Simulation summary

Q: What does r²SCAN with HSE06 band edges give for a $\mathrm{Mo_{i}}$ center in zinc-blende boron monophosphide (remark: a lower state may be missing; less sure for a partly filled d or f shell; a charge may not be stable; an unsure finite-size correction)?
A: The charge-state transition level (2+/1+) referenced to the VBM is 0.22 eV and the charge-state transition level (2+/1+) under the CBM is 1.74 eV.

Q: What does DD-RSH-CAM give for a $\mathrm{C_{N}}$ center in wurtzite aluminium nitride (remark: an unsure finite-size correction; a charge may not be stable; this method missed its lab check)?
A: The charge-state transition level (5+/4+) referenced to the VBM is 0.76 eV and the charge-state transition level (5+/4+) under the CBM is 5.64 eV.

Q: What does r²SCAN+rVV10 with HSE06 band edges give for a $\mathrm{W_{In}}$ center in zinc-blende indium(III) phosphide (remark: spin-orbit coupling matters here, and is left out; less sure for a partly filled d or f shell; a charge may not be stable)?
A: The charge-state transition level (2+/1+) referenced to the VBM is 0.03 eV and the charge-state transition level (2+/1+) under the CBM is 1.39 eV.

Task: estimate the G₀W₀@r²SCAN + r²SCAN relaxation energies result for O on Si's site in diamond cubic Si (space group Fd-3m) (remark: a less sure level; not converged with the cell's size; not checked against measurements).
Answer: charge-state transition level (0/1−) referenced to the VBM 1.00 eV
When Si (Fd-3m) is measured, the defect level above the valence band is 0.03 eV (for O, acceptor).